{"compound": "biaxially strained Cl-covered Si(001)-(2×1), ε = −3.0%", "system": "reaction Sn (second layer) + Si (top layer) → Sn (top layer) + Si (second layer) (direct exchange between the top two layers; the two bonded atoms swap places directly, with no adatom or vacancy to help), A = 2.22 nm² per surface cell", "method": "rev-vdW-DF2//r²SCAN+rVV10", "remark": "not checked against measurements", "reaction energy [eV]": -0.11}
{"compound": "gas-phase dissociative electron attachment e⁻ + GeEt4 → GeEt3⁻ + C2H5", "method": "B2GP-PLYP-D3(BJ)//ωB97X-D3(BJ)", "remark": "not checked against measurements", "thermochemical threshold energy at 0 K [eV]": 2.00}
{"compound": "a regular O atom near the interface of amorphous Al2O3 on amorphous In3GaZn2O8", "system": "3.2 Å into the amorphous Al2O3 from interface 2, total charge +1, reaction: O-H → H on another O, sought towards the channel's middle", "method": "HSE06 + transition-state theory with a kT/h prefactor", "remark": "one path at one site in one model; the bonds that change differ from those named; not checked against measurements", "log10 of the zero-point-corrected forward rate per second (at 125 °C)": -1.1, "log10 of the zero-point-corrected forward rate per second (at 400 °C)": 4.9}
{"compound": "the gas-phase dissociative electron attachment e⁻ + Ru(acac)(CO) → Ru(acac)⁻ + CO", "system": "acac: acetylacetonato", "method": "r²SCAN-D4//ωB97X-D3(BJ)", "remark": "not checked against measurements", "thermochemical threshold energy at 0 K [eV]": 2.10}
{"compound": "amorphous Si3N4 with 4.3 NH2 and 4.3 NH per nm²", "system": "reaction N-H* + Ru(EtCp)(NC4H4) → N-Ru(EtCp)* + pyrrole (Ru(EtCp)(NC4H4) = (ethylcyclopentadienyl)(pyrrolyl)ruthenium) at a full inhibitor layer of acetylacetone (enol) (bound by Hacac + NH2* → C5H7O2* + NH3; 3.4 per nm²), less one molecule per cell,, 1.16 nm² cell", "method": "r²SCAN+rVV10", "remark": "not checked against measurements; its edge-sharing tetrahedra may be unusually reactive; one patch of a glass that a learned potential made; the slab has a lower form", "transition-state energy (relative to the separated reactants) [eV]": 1.67, "activation barrier (from the adsorbed state) [eV]": 2.54, "shift of the transition-state energy by the inhibitor (inhibited less uninhibited surface, each at its best site) [eV]": 1.39, "reaction energy (from the separated reactants to the adsorbed products) [eV]": 1.24, "reaction energy (from the separated reactants to the separated products) [eV]": 2.04}
{"compound": "gaseous CoI(CO)2⁺", "system": "quartet, cation of: dicarbonyliodocobalt", "method": "ωB97X-D3(BJ)", "remark": "a ground state's spin is unsure", "Hirshfeld charge on the Co atom [e]": 0.35, "Hirshfeld charge on the I atom [e]": 0.15, "Hirshfeld charge on each carbonyl ligand [e]": 0.25, "Hirshfeld spin population on the Co atom": 2.33, "Hirshfeld spin population on the I atom": 0.59, "Hirshfeld spin population on each carbonyl ligand": 0.04}
{"compound": "underdense amorphous InGaZnO4 of density 5.24 g/cm³", "system": "O atom (neighbours In at 2.05 Å (which has 3 O), In at 2.05 Å (5 O), In at 2.14 Å (5 O); 2.2 Å from the defect) at an O vacancy (charge +1; the missing O was bonded to 3 In and 1 Zn; nearest metals In at 1.6 Å, In at 2.0 Å, In at 2.8 Å, Zn at 2.8 Å and Zn at 3.3 Å)", "method": "HSE06 on r²SCAN geometries", "remark": "not checked against measurements; a learned potential made the glass; this form is never the stable one in HSE06", "isotropic ¹⁷O hyperfine coupling [MHz]": -28.7, "principal ¹⁷O hyperfine value (smallest in size) [MHz]": -17.1, "principal ¹⁷O hyperfine value (middle in size) [MHz]": -17.2, "principal ¹⁷O hyperfine value (largest in size) [MHz]": -51.9}
{"compound": "zinc- and zirconium-codoped wurtzite AlN, with 4.17% and 4.17% of cation sites occupied, respectively", "system": "zero stress, one Al44Zn2Zr2N48 special quasirandom structure (SQS)", "method": "LDA", "longitudinal sound speed along c at open circuit [km/s]": 10.17}
{"compound": "Si", "system": "complex formed by a substitutional aluminum atom and the carbon interstitial, charge 0, spin 1/2, about C2v symmetry, nucleus: Al with 1 C at 1.88 Å and 2 Si at 2.35 Å, part of the defect, 1.88 Å from the atom with the most spin", "method": "HSE06", "remark": "the isotropic part lacks core polarization", "principal ²⁷Al hyperfine value (smallest in size) [MHz]": -37.0, "principal ²⁷Al hyperfine value (middle in size) [MHz]": -39.3, "principal ²⁷Al hyperfine value (largest in size) [MHz]": -40.3}
{"compound": "one In atom on free-standing monolayer 1H-MoSe2 with two neighbouring empty Se columns", "method": "HSE06+rVV10 on r²SCAN+rVV10 geometries", "remark": "the same calculation in r2SCAN+rVV10 missed its lab check", "binding energy (at its deepest site, against the free atom, positive if bound) [eV]": 3.01, "energy relative to the free atom (at the transition state for passing through) [eV]": -2.65, "energy relative to an adatom on the pristine sheet (at its deepest site) [eV]": -1.69, "energy relative to an adatom on the pristine sheet (at the transition state for passing through) [eV]": -1.33}
{"compound": "gas-phase reaction WCl5 + C6H5OH → W(OC6H5)Cl4 + HCl", "system": "second reactant: a molecular model of a phenolic hydroxyl; surface modeled: an oxidised carbon mask, or a resist", "method": "transition-state theory with Eckart tunneling on PW6B95-D3(BJ)//ωB97X-D3(BJ)", "remark": "not checked against measurements; strong spin-orbit coupling is left out", "log10 of the rate constant in cm³ molecule⁻¹ s⁻¹ (100 °C, high-pressure limit)": -16.5, "log10 of the rate constant in cm³ molecule⁻¹ s⁻¹ (200 °C, high-pressure limit)": -16.3, "log10 of the rate constant in cm³ molecule⁻¹ s⁻¹ (300 °C, high-pressure limit)": -16.1, "log10 of the rate constant in cm³ molecule⁻¹ s⁻¹ (400 °C, high-pressure limit)": -15.9}
{"compound": "amorphous organosilicate dielectric (SiCOH) averaging 0.67 methyl groups per silicon atom (simulated as Si27C18O45H54)", "system": "one CO2 molecule, single-cell bottleneck, center-to-nearest-atom distance 2.02 Å in the pristine glass, closest approach 2.14 Å between O and H", "method": "r²SCAN+rVV10", "remark": "not checked against measurements; the glass is a bond-switching model", "barrier to permeation (highest point of the easiest path through the glass, relative to the free gas) [eV]": 0.28, "barrier to diffusion (highest point of the easiest path through the glass, relative to the lowest site) [eV]": 0.61, "zero-point correction to the barrier to permeation [eV]": 0.03}
{"compound": "normal-density amorphous SiO2 generated by bond switching", "system": "reaction Si-O + HF → Si-F + H-O of one molecule with one Si-O bond, attack on Si bonded to 4 O, cleaving one typical 1.61 Å bond to O that bridges 2 Si at 141°", "method": "transition-state theory on r²SCAN+rVV10", "remark": "not checked against measurements; the glass is a bond-switching model; the highest of 2 saddles; no tunnelling or back reaction", "log10 of the prefactor in s⁻¹ (including the zero-point term, 25 °C)": 12.8, "log10 of the rate constant in s⁻¹ (once the molecule is beside the bond, 400 °C)": 1.1, "log10 of the rate per bond in s⁻¹ (in equilibrium with the gas at 1 bar, 400 °C)": -3.4, "log10 of the prefactor in s⁻¹ (including the zero-point term, 400 °C)": 12.2, "log10 of the rate constant in s⁻¹ (once the molecule is beside the bond, 900 °C)": 5.6, "log10 of the rate per bond in s⁻¹ (in equilibrium with the gas at 1 bar, 900 °C)": 0.4}
{"compound": "GaN", "system": "titanium interstitial, μ_tot(q = +4) = 0 μB, μ_tot(q = +3) = 1 μB", "method": "HISS", "remark": "an unsure charge correction; from an extrapolated curve; such barriers missed their lab check, and real ones can be far lower", "classical capture barrier from the configuration-coordinate curves (electron capture at charge +4) [eV]": 1.93}
{"compound": "single S-for-Al substitution 4.1 Å under the mixed Al–Co termination of CoAl(110)", "method": "rev-vdW-DF2", "height of S above the clean surface's top atoms [Å]": -4.13, "displacement of S from the lattice site [Å]": 0.00, "distance from S to the nearest Co [Å]": 2.27, "Bader charge of S [e]": -0.70, "largest displacement of a host atom [Å]": 0.17}
{"compound": "pristine α-MoO3(010)", "system": "ligand transfer O* + Hacac → O-H* + acac*, which hands acac to a top Mo atom (originally bonded to 6 O), surface area of 1.29 nm² per cell", "method": "HSE06-D3(BJ)//r²SCAN+rVV10", "remark": "not checked against measurements; the slab may be too thin", "activation barrier (from the adsorbed state) [eV]": 1.20, "transition-state energy (relative to the separated reactants) [eV]": 0.82, "reverse barrier [eV]": 0.48, "overall barrier (largest rise from any state to a later one) [eV]": 1.20}
{"compound": "MeOH adsorbed on fluorinated wurtzite ZnO(10-10), with 11.9 F per nm²", "system": "undissociated, 0.75 molecules/nm²", "method": "r²SCAN+rVV10", "remark": "not checked against measurements; the surface is metastable, as it has a lower form", "adsorption energy (negative if bound) [eV]": -1.05}
{"compound": "boron–neon neutral-atom pair in isolation", "system": "lowest electronic state found, unrestricted calculation", "method": "scalar-relativistic CCSD(T)", "remark": "less sure, as one determinant describes the pair poorly; unlike r2SCAN's", "net number of unpaired spins (0.35 Å apart)": 1}
{"compound": "bare W(110) surface", "system": "WOCl4 adsorbed on a full inhibitor layer of butanethiol (bound by BuSH → C4H9* + S* + ½ H2; 2.7 per nm²), less one molecule per cell,, 1.48 nm² supercell, gas pressure 10 Pa", "method": "transition-state theory on r²SCAN+rVV10", "remark": "not checked against measurements; with estimated vibrations", "log10 of the equilibrium fractional coverage by the intact molecule, ignoring reactions (400 °C)": 0.0}
{"compound": "Pca2₁ Hf0.5Zr0.5O2 with 3.12% Pb on cation sites, compensated by vacancies on 1.56% of O sites", "system": "zero stress, one Zr16Hf15PbO63 special quasirandom structure (SQS)", "method": "HSE06", "remark": "not checked against measurements", "lattice constant a [Å]": 5.273, "lattice constant b [Å]": 5.045, "lattice constant c [Å]": 5.091}
{"compound": "polar orthorhombic (Pca21) Hf0.5Zr0.5O2 with Lu on 3.12% of the cation sites and Ta on 3.12% of the cation sites", "system": "mechanically free, single Hf15Zr15LuTaO64 SQS, monodomain, long axis as 1, polarization as 3, sign of P taken from the fluorite reference", "method": "PBEsol", "remark": "not checked against measurements", "elastic constant C44 [GPa]": 86, "elastic constant C55 [GPa]": 87, "elastic constant C66 [GPa]": 126}
{"compound": "gaseous Cu(C10H11O2)2 (C10H11O2 has SMILES CC(C)c1cccc([O-])c(=O)c1)", "system": "from the crystal with space group P21/c, 2 formula units per primitive cell", "method": "r²SCAN on an unrelaxed geometry taken from a crystal", "energy of the S = 3/2 state relative to the S = 1/2 state [kJ/mol]": 220}
{"compound": "Pca2₁ ZrO2 with 6.25% Tb on cation sites, compensated by vacancies on 1.56% of O sites", "system": "mechanically free, single Zr30Tb2O63 SQS, monodomain, long axis as 1, polarization as 3, sign of P taken from the fluorite reference", "method": "r²SCAN+rVV10", "remark": "not checked against measurements", "piezoelectric constant d33 [pm/V]": -2.0, "piezoelectric constant d31 [pm/V]": -0.1, "piezoelectric constant d32 [pm/V]": -3.8, "piezoelectric constant d15 [pm/V]": -0.5, "piezoelectric constant d24 [pm/V]": 10.9, "piezoelectric constant d33,f of a clamped film (along c) [pm/V]": -3.29}
{"compound": "clean alpha-Al2O3 (0001)", "system": "ordered monolayer of the phosphonic acid C12H11O3P (R-PO(OH)2 → RPO3H* + H*, R = biphenyl-4-yl, H* on a surface anion), 5.11 molecules per square nanometre, with 2 in the computational cell", "method": "rev-vdW-DF2", "remark": "this kind of calculation missed its lab check; protons moved, so the layer isn't quite the equation's product; includes a rearrangement of the surface", "monolayer thickness (from the uncoated surface's top atom to the molecules', not counting H) [Å]": 11.5}
{"compound": "substitutional N at the O site in a-InGaZnO with In:Ga:Zn = 2:1:3", "system": "at an O position whose bonds measured 1.88 and 1.92 Å to Zn and 2.04 Å to In before the defect was introduced", "method": "HISS", "remark": "a learned potential made the glass; not checked against measurements, and a related check on crystals missed; one site in one model", "reaction energy of filling the O vacancy (negative if favourable) (from ½N2, charge 0 when empty and -1 when filled, Fermi level at the conduction band minimum) [eV]": 0.70, "reaction energy of filling the O vacancy (negative if favourable) (from ½N2, charge +2 when empty and -1 when filled, Fermi level at the conduction band minimum) [eV]": 0.00}
{"compound": "zinc- and vanadium-codoped wurtzite AlN, with 16.7% and 8.33% of cation sites occupied, respectively", "system": "zero stress, one Al36Zn8V4N48 special quasirandom structure (SQS)", "method": "HSE06 on r²SCAN+rVV10 geometries", "remark": "this method missed its lab check", "calculated band gap (counting any defect levels) [eV]": 1.53}
{"compound": "RhSi", "space_group": "P213", "system": "Rh on Si's site paired with one Si vacancy", "method": "PBEsol + transition-state theory with r²SCAN vibrations", "remark": "the same calculation in r2SCAN missed its lab check on diffusion in compounds", "log10 of the defect's own diffusion coefficient in cm²/s at 300 °C": -11.7}
{"compound": "C/Rh(111)", "system": "1.8 C/nm², most stable site", "method": "rev-vdW-DF2", "vibrational frequency of C in the fixed host (lowest of three modes) [cm⁻¹]": 509, "vibrational frequency of C in the fixed host (middle of three modes) [cm⁻¹]": 512, "vibrational frequency of C in the fixed host (highest of three modes) [cm⁻¹]": 560}
{"compound": "the asymmetric 35.4° grain boundary (1 -4 1)/(-11 -4 5) (Σ27) in CsCl-type OsAl", "method": "LAK + Landauer transport", "remark": "the same calculation in r2SCAN missed its lab check on pure metals' clean boundaries", "specific resistance [fΩ m²]": 1.97, "mean electron reflection probability (incident from the (1 -4 1) grain) [%]": 71.7, "mean electron reflection probability (incident from the (-11 -4 5) grain) [%]": 72.3, "Landauer conductance per area [×10¹⁵ S/m²]": 0.3664}
{"compound": "amorphous SiN:H network in which H makes up 20% of the atoms (Si44N62H26 cell)", "system": "one triplet O2 molecule", "method": "r²SCAN+rVV10", "remark": "not checked against measurements; the glass is a bond-switching model; the search can miss sites where the gas takes an electron or reacts; for the intact gas, which may also react with the glass; may be too low, as a cell with no path isn't counted; in some cells the gas is partly an ion, which semilocal DFT favours, or some of the gas's spin passes to the glass", "barrier to permeation (highest point of the easiest path through the glass, relative to the free gas, median over 4 cells) [eV]": 1.85, "barrier to permeation with zero-point energy (highest point of the easiest path through the glass, relative to the free gas, median over 4 cells) [eV]": 1.90, "barrier to diffusion (highest point of the easiest path through the glass, relative to the lowest site, median over 4 cells) [eV]": 1.81, "barrier to diffusion with zero-point energy (highest point of the easiest path through the glass, relative to the lowest site, median over 4 cells) [eV]": 1.83}
{"compound": "amorphous 10:1:1 indium-gallium-zinc oxide", "system": "O atom (neighbours In at 2.04 Å (which has 5 O), In at 2.14 Å (6 O), In at 2.17 Å (6 O)), defect-free, quenched sample 3, rearranged to a lower-energy structure, broadened by 1 eV, energy axis aligned to the experimental ZnO peak", "method": "r²SCAN with half a core hole", "remark": "such values missed their lab check; a learned potential made the glass", "onset of the O K-edge absorption (where the cross-section reaches 0.25 Mb) [eV]": 531.31, "centroid of the O K-edge absorption (over 528 to 548 eV) [eV]": 538.38, "peak energy of the O K-edge absorption (1st of 3 peaks) [eV]": 533.3, "peak energy of the O K-edge absorption (2nd of 3 peaks) [eV]": 535.9, "peak energy of the O K-edge absorption (3rd of 3 peaks) [eV]": 539.4}
{"compound": "one Sc atom on free-standing monolayer 1H-WSe2 with one Se vacancy in the upper face", "system": "where it lands from above", "method": "r²SCAN+rVV10", "remark": "this method missed its lab check", "height above the sheet's mid-plane [Å]": 2.10}